We ran HSE on YAgAl (P31m) and found that its density of states within about 0.4 eV of the Fermi level is 0.467 states/eV per atom.
We ran HISS on a (11-20)-oriented NiAuIn2 surface (P-3m1) (4.2 Å thick film) and found that its calculated band gap is 0.0 eV.